| Crystal | Space group | System | Theory | Remark | Result |
|---|---|---|---|---|---|
| reaction Ru(dmpd)2* + O* → Ru(dmpd)* + CH3C(CH2)CHC(CH3)CH2O* on Ru(0001) precovered with 5.0 O per nm² | - | 1.59 nm² cell, dmpd: 2,4-dimethylpentadienyl | harmonic transition-state theory on RPBE//rev-vdW-DF2 | the barrier may be far too high, as the path may not begin at the reactant's lowest pose; the path may rise further; only an estimate, as no saddle converged; may be too fast, as any rise to the separated fragments isn't counted | log10 of the forward rate constant in s⁻¹ at 200 °C, per site at unit coverages 5.9; log10 of the forward rate constant in s⁻¹ at 300 °C, per site at unit coverages 7.4; log10 of the forward rate constant in s⁻¹ at 400 °C, per site at unit coverages 8.5 |
| ditungsten carbide (W₂C) | P3̄1m | Sn impurity, rich limits from the elemental reference phases or the onset of spontaneous vacancy formation, neglecting secondary compound phases | RPBE on r²SCAN geometries | the same calculation in r2SCAN missed its lab check; this route is in doubt | equilibrium activation energy Q for diffusion via W vacancies in the W-rich limit, measured from its lowest-energy site 3.66 eV; activation energy for W-vacancy-mediated diffusion at equilibrium under C-rich conditions, referenced to the most stable site 3.60 eV |
| clean m-HfO₂(001) | - | surface Hf atom (bonded to 5 O, and to Cl of the adsorbate; 0.9 Å below the adsorbate-free surface's top heavy atom; Hf-O 1.93 to 2.18 Å, Hf-adsorbate Cl 2.79 Å) beside reacted Si2Cl6 (split into Cl4Si2 (on O) and 2 × Cl (on Hf)), areal coverage of 0.95 per square nanometer | PBEsol ΔSCF on r²SCAN+rVV10 geometries | its lab check passed, but had no case like this; the surface is metastable, as it has a lower form; other products may be lower; less sure for a transition metal in a compound | Hf 4f7/2 BE shift from the substrate signal 0.17 eV |
| isolated Co adatom on Cu(111) with 25% Pt in the top layer | - | - | transition-state theory on RPBE with r²SCAN+rVV10's prefactor | not checked against measurements; the added element's arrangement is assumed | adatom hop rate per path along the easy diffusion direction at 25 °C 2e+08 s⁻¹; adatom hop rate per path along the easy diffusion direction at 100 °C 1.3e+09 s⁻¹; adatom hop rate per path along the easy diffusion direction at 250 °C 1.2e+10 s⁻¹; adatom hop rate per path along the easy diffusion direction at 400 °C 3.9e+10 s⁻¹ |
| polar o-Hf₀.₅Zr₀.₅O₂ with 12.5% of the cations replaced by Ga and 3.12% of the O sites left vacant as compensation | - | polar-phase (111) in-plane lattice, ε∥ = -2%, this phase in its lowest-energy epitaxial orientation, single quasirandom Hf₁₄Zr₁₄Ga₄O₆₂ supercell | DFT-r2SCAN | not checked against measurements; the best-oriented polar phase is strongly distorted | calculated band gap Eg (counting any defect levels) 4.37 eV |
| gallium arsenide (GaAs) | - | complex formed by a Se-for-As substitution and a Si-for-As substitution, defect charge of 0 | DFT-r2SCAN | such values missed their lab check, which had only other elements; one k-point can split like atoms by about 0.3 eV | initial-state Ga 2p core-level binding energy shift relative to the pristine crystal for an atom 1.5 Å from the defect center -0.08 eV; mean initial-state Ga 2p binding energy shift of 2 atoms at 3.1 Å from the defect centre, relative to the pristine crystal -0.48 eV; mean initial-state Ga 2p binding energy shift of 2 atoms at 3.2 Å from the defect centre, relative to the pristine crystal 0.41 eV; initial-state Ga 2p core-level binding energy shift relative to the pristine crystal for an atom 4.2 Å from the defect center -0.48 eV; initial-state Ga 2p core-level binding energy shift relative to the pristine crystal for an atom 4.3 Å from the defect center 0.42 eV |
| interstitial H near the interface of ZrO2/SiO2 on Si(001) | - | 2.0 Å into the amorphous ZrO2 from interface 3, the second interface of SiO2 with ZrO2, bonded to 1 O at charge +1, bonded to 2 Zr at charge -1, Fermi level at the VBM of Si, against H2 molecules | DFT-r2SCAN | one site in one model; not checked against measurements | formation energy (q = +1) 0.19 eV |
| reaction Mo(CH2CHCH2)Cp(CO)2* → Mo(cyclo[CCHCHCHCH])(CH2CHCH2)(CO)2* + H* on Mo(110) precovered with 9.1 NH per nm² | - | periodic surface cell of 1.75 square nanometres | rev-vdW-DF2 | this method missed its lab check on clean surfaces' barriers; the layer has a lower arrangement that the search missed; the barrier may be too high, as the path starts above the reactants' lowest state; the layer rearranges into a higher form than its reference, and a lower one may exist | activation barrier relative to the adsorbed reactant 2.44 eV; ETS relative to the gas-phase reactant -0.59 eV; ΔETS relative to the clean surface (gas-phase reference for both) 3.63 eV |
| post-reactive complex for NbHCl₄ + AlH₃ → NbH₂Cl₃ + AlH₂Cl (ligand exchange, gas phase) | - | multiplicity = 1 | ωB97X-D3(BJ) | - | d(Al–Cl) for the bond formed by the reaction 2.10 Å; MBO(Al–Cl) for the bond formed during the reaction 1.18 |
| dimolybdenum carbide (Mo₂C) | Pbcn | Hf diffusion via vacancies, substituting for Mo, with an Mo vacancy partner, cell setting a < c < b | DFT-r2SCAN | not checked against measurements | binding energy of the solute–vacancy pair (positive values mean binding) 0.05 eV |
| O₃* on bixbyite In₂O₃(111) fluorinated to 10.1 F per nm² | - | adsorbed without dissociation, 0.56/nm² | RPBE-D3//r²SCAN+rVV10 | not checked against measurements; one of several forms of this termination | binding energy to the surface (negative if bound) -0.31 eV |
| scandium trialuminide (Al₃Sc) | Pm3̄m | L1_2 structure, uniaxial strain normal to (110), lateral lattice fixed | DFT-r2SCAN | past the first instability in r2SCAN | true tensile stress at 42% strain 15.4 GPa |